Calculated properties

According to PBEsol, TlHIBr (Ima2) has an E_form of -0.56 eV/atom. According to PET-OMat-S (machine-learned potential), strontium gold antimonide (Sr2AuSb) (Fm-3m) has an E_form of -0.94 eV/atom. At the PBEsol level, the Zr-Ga-Zn compound Zr6GaZn (P-6m2) shows an E_form of -0.23 eV/atom. At the HSE06 level, Cd5ZnS4Se2 (Cm) shows an E_form of -0.79 eV/atom. According to r2SCAN+rVV10, calcium lanthanum titanium oxide (CaLa2TiO6) (R-3) has an E_form of -3.62 eV/atom. At the PBEsol+SOC level, the Y-Rh-Pt-Zn compound YRhPtZn (F-43m) (remark: doubtful: it includes the strain energy of another functional's geometry) shows an E_form of -0.67 eV/atom. At the r2SCAN level, scandium indium carbide (Sc2InC) (R3m) shows an E_form of -0.70 eV/atom. At the r2SCAN+rVV10 level, Pd5Ge2Si3 (P4/mmm) shows an E_form of -0.23 eV/atom. According to r2SCAN, Al5P4As (I-4m2) has an E_form of -0.72 eV/atom. According to rMS-RPBEl, La3GeTe2 (P-3m1) has an E_form of -1.43 eV/atom. According to r2SCAN, potassium gallium aluminum oxide (K2GaAlO4) (I-4) has an E_form of -2.42 eV/atom. At the MACE-MPA-0 (machine-learned potential) level, CsHS (P21/m) shows an E_form of -0.85 eV/atom. Experimentally, CsHS (Pm-3m) has a formation enthalpy of -263.2 kJ/mol, or -0.9093 eV/atom. According to LDA, tantalum zirconium silicide (Ta2ZrSi6) (C222) has an E_form of -0.60 eV/atom. At the PBEsol level, MgZnSSe (Pmm2) shows an E_form of -1.01 eV/atom. According to r2SCAN+SOC, Sr2CaSbBr2Cl (P4/mmm) has an E_form of -2.11 eV/atom. According to PBEsol, Na2In3Br4Cl (C2/m) has an E_form of -1.09 eV/atom. At the r2SCAN level, CaN6 (Fddd) shows an E_form of -0.20 eV/atom. In experiments on CaN6 (Fddd), the formation enthalpy is 3.5 kcal/mol (298 K). At the PET-MAD-S 1.6 (machine-learned potential) level, the Mg-Ti-Ga compound MgTiGa2 (P4/mmm) shows an E_form of -0.34 eV/atom. At the PBEsol level, calcium nickel manganese germanide (CaNiMnGe2) (I-4m2) shows an E_form of -0.46 eV/atom. According to PET-OMat-S (machine-learned potential), sodium ytterbium chloride (Na2YbCl4) (I4/mmm) has an E_form of -1.83 eV/atom. According to PET-OMat-S (machine-learned potential), the Li-V-Co-Al compound LiVCoAl (F-43m) has an E_form of -0.28 eV/atom. According to PET-OMat-S (machine-learned potential), the Hg-Pd-Cu compound Hg2PdCu3 (P-3m1) has an E_form of 0.06 eV/atom. According to MS-B86bl, SrScAg2 (P4/mmm) has an E_form of -0.26 eV/atom. At the HSE06 level, lead magnesium tin telluride (PbMgSnTe3) (Imm2) (remark: doubtful: it includes the strain energy of another functional's geometry) shows an E_form of -0.54 eV/atom. According to PBEsol, the Ca-Cu-Ga compound CaCu2Ga3 (P6/mmm) has an E_form of -0.34 eV/atom. At the r2SCAN+SOC level, TiTaCN (R-3m) shows an E_form of -1.23 eV/atom. At the r2SCAN level, SbInSe3 (R3c) shows an E_form of -0.42 eV/atom. According to HSE06, scandium carbide (Sc3C) (R-3c) (remark: doubtful: it includes the strain energy of another functional's geometry) has an E_form of -0.34 eV/atom. At the AM05 level, the Ta-Ti-Mo compound TaTi3Mo4 (Pmmm) (remark: doubtful: it includes the strain energy of another functional's geometry) shows an E_form of -0.06 eV/atom. According to HSE06, HfNbSn (I4mm) has an E_form of -0.27 eV/atom. At the SOGGA level, the Mg-W-Rh compound Mg2WRh3 (P4/mmm) shows an E_form of -0.29 eV/atom. According to PET-OMat-S (machine-learned potential), the Mo-Al-Rh compound Mo2AlRh (Cmmm) has an E_form of -0.19 eV/atom.